First-principles data

Ge2Pd6S in P-62m / MACE-MPA-0 (machine-learned potential) (remark: doubtful: it relaxed to a cell whose proportions differ from the given one's by over 8%) / minimum optical phonon frequency ω_min at the Γ point (imaginary modes negative) 49.87 cm⁻¹
Hf3TiBi2P2 in P3m1 / DFT-PBEsol / minimum optical phonon frequency ω_min at the Γ point (imaginary modes negative) 69.90 cm⁻¹